r2SCAN-D4//ωB97X-D3(BJ) gives the gas-phase ion-pair formation e⁻ + BH(NHMe)2 → B(NHMe)2⁺ + H⁻ + e⁻ (remark: not checked against measurements) a reaction threshold energy from thermochemistry at 0 K of 9.19 eV.

r2SCAN gives B substituting for Si at the (131) twin boundary in C54 TiSi2 (most stable site, one solute atom per 0.73 nm², with a the shortest axis and c the longest) a d_min(B-Si) at the B solute of 2.05 Å, a d_min(B-Ti) at the B solute of 2.40 Å, a Bader charge of the boron solute of -1.65 e and a boron solute atomic volume from Voronoi analysis of 12.2 Å^3.

rev-vdW-DF2 predicts that Hf(N(CH3)2)Cp adsorbed on Hf/N-terminated HfN(100) (remark: the program warned about an electronic state) has a shortest interfacial Hf–N bond, adsorbate Hf to surface N of 2.12 Å, a minimum Hf-Hf bond length between adsorbate and surface of 3.10 Å, a shortest interfacial N–Hf bond, adsorbate N to surface Hf of 2.33 Å, a shortest interfacial C–Hf bond, adsorbate C to surface Hf of 2.82 Å, a Hf–N bond length in the adsorbate of 2.22 Å and a C–N bond length in the adsorbate of 1.47 Å.

PBE0-D3(BJ)//ωB97X-D3(BJ) gives the gas-phase silylation RhCp(CO)2 + SiH4 → Rh(SiH3)(CO)2 + CpH (remark: not checked against measurements; a lower saddle may exist) a TS enthalpy at 298 K relative to separated reactants (singlet pathway, step 1 of 2) of 124.1 kJ mol⁻¹.

ωB97X-D3(BJ) predicts that gaseous Ru(allyl)2(CO)⁻ (doublet, anion of: bis(allyl)(carbonyl)ruthenium) has a zero point energy (ZPE) of 4.007 eV.

rev-vdW-DF2//r2SCAN+rVV10 predicts that the etch step *ReF3 + *F → ReF4(g) (the Re is an adatom, and takes F from the terrace) on Re(0001) whose terrace holds 3.8 F atoms per nm² (surface unit cell of 1.05 nm²) (remark: not checked against measurements; a structure isn't fully relaxed; the open-shell product is less sure; the path was followed in a higher electronic state) has a highest overall barrier between any state and a later state, with the desorption step counted of 4.05 eV.

ωB97M-V/SMD//B3LYP-D4 predicts that the aqueous cleavage of the Si-O bond of Si(OH)2-O in the ring Si(OH)2O(Si(OH)2O)3 (a cluster model of SiO2) by water (associative mechanism, in pure water, 3 extra water molecules treated explicitly) (remark: this method missed its lab check) has a gas-phase electronic energy component of the Gibbs free energy of activation at 25 °C of 118.9 kJ mol⁻¹, a continuum solvation contribution to the Gibbs energy of activation at 25 °C of -37.6 kJ mol⁻¹, a ZPE part of the Gibbs barrier (25 °C) of -4.3 kJ mol⁻¹, a thermal enthalpy term in the activation free energy at 25 °C of -5.0 kJ mol⁻¹ and a -TΔS term in the Gibbs free energy barrier at 25 °C of 9.8 kJ mol⁻¹.

optB88-vdW//rev-vdW-DF2 gives the CHCCHC* fragmentation step giving CCHC* + CH* on an Rh(111) slab (remark: not checked against measurements) an energy change of the surface reaction, each species adsorbed on its own of 0.11 eV.

transition-state theory with Eckart tunneling on ωB97M-V//ωB97X-D3(BJ) gives the exchange reaction WF6(g) + TiCl4(g) → WClF5(g) + TiCl3F(g) (remark: not checked against measurements) a decadic logarithm of the fraction of reactive collisions in the infinite-pressure limit at 100 °C of -13.9, a decadic logarithm of the fraction of reactive collisions in the infinite-pressure limit at 200 °C of -12.1, a decadic logarithm of the fraction of reactive collisions in the infinite-pressure limit at 300 °C of -10.9 and a decadic logarithm of the fraction of reactive collisions in the infinite-pressure limit at 400 °C of -10.1.

r2SCAN+rVV10 with HSE06 band edges predicts that a B substitutional on Se in wurtzite CdSe (space group P63mc) (remark: a further charge may be stable) has a most positive thermodynamically stable charge state of 3 e and a minimum stable charge state of -1 e.

a collision-limit estimate on ωB97M(2)//PBE0-D3(BJ) predicts that the gas-phase reaction [Ba(OiPr)2]2 → 2 Ba(OiPr)2 (remark: not checked against measurements) has a maximum possible log10 k∞ at 200 °C, k∞ in s⁻¹ of -2.8, a maximum possible log10 k∞ at 300 °C, k∞ in s⁻¹ of 1.4 and a maximum possible log10 k∞ at 400 °C, k∞ in s⁻¹ of 4.4.

PBE0-D3(BJ)/SMD//B3LYP-D4 with no outer waters gives the aqueous conversion of [Ru(C6H5O)(H2O)5]²⁺ (octahedral, doublet, ligand bound by 1 phenolic O) to [Ru(C6H6O)(OH)(H2O)4]²⁺ (octahedral, doublet, ligand bound by 1 phenolic OH) (balanced by liquid water; ligand, in any protonation state: phenolate) (remark: not checked against measurements) a standard Gibbs energy change (ΔG°, 25 °C) of 34.9 kJ mol⁻¹.